We ran DFT (PBE) on NiFe (space group P4/mmm) (constrained to the FePd lattice) and found that its density of states within about 0.2 eV of the Fermi energy is 0.826 states/eV per atom, its spin polarization ratio near the Fermi energy is -54.70 % and its maximum site-projected spin moment is 2.837 μ_B. Measurements on unstrained Fe0.5Ni0.5 (alloy, Fm-3m) find an ordered moment of 2.54 μB (single crystal, for Fe, 300 K, disordered, neutron scattering).
When MoAs (space group P6_3/mmc) is calculated with r2SCAN+rVV10, the density of states within about 0.2 eV of the Fermi energy is 0.453 states/eV per atom.
We ran DFT-LDA on Zn3CTe (space group Pmmm) (at 4 GPa) and found that its density of states within about 0.2 eV of the Fermi energy is 0.205 states/eV per atom.
We ran AM05+SOC on NaCl-type NdTe and found that its density of states within about 0.2 eV of the Fermi energy is 4.879 states/eV per atom, its average Fermi velocity is 0.485 10⁵ m/s and its maximum site-projected spin moment is 3.443 μ_B. As measured, it has an ordered moment of 1.1 μB (cubic, for Nd, 4.2 K).
We ran DFT (PBEsol) on Nb2CB (space group R-3m) (constrained to the Mo2CB lattice) and found that its density of states within about 0.2 eV of the Fermi energy is 0.376 states/eV per atom and its average Fermi velocity is 5.170 10⁵ m/s.
When AlB2-type YB2 (space group P6/mmm) is calculated with DFT (PBE), the density of states within about 0.2 eV of the Fermi energy is 0.323 states/eV per atom, the average Fermi velocity is 6.043 10⁵ m/s, the Voigt–Reuss–Hill shear modulus is 154.0 GPa, the Young's modulus (Voigt–Reuss–Hill average) is 352.6 GPa, the stiffness matrix element C11 is 366.9 GPa and the stiffness matrix element C12 is 49.94 GPa.
We ran DFT-LDA on WMo (space group P2/m) (+3% biaxial strain in the (001) plane) and found that its density of states within about 0.2 eV of the Fermi energy is 0.558 states/eV per atom.
We ran LDA (VWN) on PdBi2 (space group I4/mmm) (uniaxial [110] strain of -1.2%) and found that its density of states within about 0.2 eV of the Fermi energy is 0.400 states/eV per atom and its average Fermi velocity is 8.948 10⁵ m/s.
When MoNb (space group Cmmm) (pressure: 16 GPa) is calculated with DFT (r2SCAN), the density of states within about 0.2 eV of the Fermi energy is 0.546 states/eV per atom and the average Fermi velocity is 8.567 10⁵ m/s.
We ran DFT-LDA on B2 InRh and found that its density of states within about 0.2 eV of the Fermi energy is 0.545 states/eV per atom and its average Fermi velocity is 3.899 10⁵ m/s.
When ordered Sn0.4Ge0.2Si0.4 (space group Imm2) (uniaxial [100] strain of +2.4%) is calculated with BLYP, the density of states within about 0.2 eV of the Fermi energy is 0.059 states/eV per atom.
We ran DFT (r2SCAN) on half-Heusler NiMnSb (space group F-43m) and found that its density of states within about 0.2 eV of the Fermi energy is 0.256 states/eV per atom, its average Fermi velocity is 8.245 10⁵ m/s, its spin polarization ratio near the Fermi energy is 67.37 % and its maximum site-projected spin moment is 3.887 μ_B. When NiMnSb (F-43m) is measured, the ordered moment is 3.85 μB (half-Heusler, for Mn, spin moment only, XMCD sum rules).
When NiPtFe2 (space group Pmmm) (-0.8% (010) biaxial strain) is calculated with WC, the density of states within about 0.2 eV of the Fermi energy is 0.632 states/eV per atom, the average Fermi velocity is 4.008 10⁵ m/s, the spin polarization ratio near the Fermi energy is -33.50 % and the maximum site-projected spin moment is 2.634 μ_B.
We ran DFT (r2SCAN) on 1T-PtSe2 ((0001)-plane biaxial strain: +2%, cell clamped out of plane) and found that its density of states within about 0.2 eV of the Fermi energy is 0.208 states/eV per atom.
When NiAs-type NiTe is calculated with vdW-DF-C09 (remark: doubtful), the density of states within about 0.2 eV of the Fermi energy is 0.575 states/eV per atom and the average Fermi velocity is 4.847 10⁵ m/s.
When WC (space group P63mc) (on the lattice of WN) is calculated with DFT (r2SCAN) (remark: doubtful), the density of states within about 0.2 eV of the Fermi energy is 0.203 states/eV per atom.
We ran DFT (PBE) on Re3B (space group Cmcm) (uniaxial [100] strain of +1%) and found that its density of states within about 0.2 eV of the Fermi energy is 0.570 states/eV per atom, its E(ε) − E(0) is 1.815 meV per atom and its tension-positive uniaxial stress is 4.264 GPa.
We ran rSCAN on Nb4P2O (space group P-6m2) and found that its density of states within about 0.2 eV of the Fermi energy is 0.441 states/eV per atom.
When AgPt (space group R-3m) (constrained to the PtCu lattice) is calculated with DFT (PBE) (remark: doubtful), the density of states within about 0.2 eV of the Fermi energy is 0.371 states/eV per atom.
We ran DFT (r2SCAN) on AlCo2VO6 (space group R3) (remark: doubtful) and found that its density of states within about 0.2 eV of the Fermi energy is 0.390 states/eV per atom and its spin polarization ratio near the Fermi energy is 99.86 %.
We ran DFT (PBEsol) on Al2SrSi2 (space group P-3m1) (pressure: 1 GPa) and found that its density of states within about 0.2 eV of the Fermi energy is 0.151 states/eV per atom.
When Ta2VC3 (space group Immm) (-2.4% biaxial strain in the (001) plane) is calculated with DFT (PBE), the density of states within about 0.2 eV of the Fermi energy is 0.421 states/eV per atom, the E(ε) − E(0) is 26.99 meV per atom and the mean biaxial stress (tension positive) is -16.87 GPa.
When VNb2CN2 (space group P3m1) (on the lattice of TiNb2CN2) is calculated with DFT (PBEsol), the density of states within about 0.2 eV of the Fermi energy is 0.561 states/eV per atom.
When GaSbSeTe2 (space group Imm2) (+0.5% uniaxial strain along [001]) is calculated with PBE+D3 (remark: doubtful), the density of states within about 0.2 eV of the Fermi energy is 0.343 states/eV per atom.
We ran optB88-vdW on PbTi2C (space group P6_3/mmc) (-1.5% (0001) biaxial strain) and found that its density of states within about 0.2 eV of the Fermi energy is 0.527 states/eV per atom.
We ran RPBE on Ga2Al2Sr (space group P-3m1) and found that its density of states within about 0.2 eV of the Fermi energy is 0.400 states/eV per atom.
When PbSn (space group Fm-3m) (constrained to the SnSb lattice) is calculated with DFT (PBE), the density of states within about 0.2 eV of the Fermi energy is 0.575 states/eV per atom, the Voigt–Reuss–Hill shear modulus is 10.85 GPa, the Young's modulus (Voigt–Reuss–Hill average) is 30.45 GPa, the stiffness matrix element C11 is 118.7 GPa, the stiffness matrix element C12 is 19.76 GPa and the stiffness matrix element C44 is 0.84 GPa.
We ran PBE+D3(BJ)+SOC on CuSe (space group P4/nmm) (uniaxial [100] strain of -0.75%) and found that its density of states within about 0.2 eV of the Fermi energy is 0.677 states/eV per atom and its average Fermi velocity is 4.651 10⁵ m/s.
We ran LAK on GePbCSn (space group P3m1) and found that its density of states within about 0.2 eV of the Fermi energy is 0.328 states/eV per atom.
When ordered Ta0.5Nb0.5C (space group Imm2) is calculated with DFT (PBE), the density of states within about 0.2 eV of the Fermi energy is 0.807 states/eV per atom and the average Fermi velocity is 3.260 10⁵ m/s.
When Hf2N (space group P4_2/mnm) is calculated with WC, the density of states within about 0.2 eV of the Fermi energy is 0.426 states/eV per atom.
When Sn2NiCu3Ag2 (space group Pm) (+3% (100) biaxial strain) is calculated with WC, the density of states within about 0.2 eV of the Fermi energy is 0.374 states/eV per atom.